First-principles data

With r²SCAN, we obtain for a neutral Sb-on-Ag antisite (Sb_Ag) in Ag2V3SbS6 (P-62m) (36-site supercell, all Δμ = 0 relative to the elemental phases) a defect formation energy of -0.33 eV.